First-principles data

Mo₃Nb₂O₁₄ (space group Pmn2₁, orthorhombic) by r2SCAN meta-GGA => net magnetization 0.00 μB per atom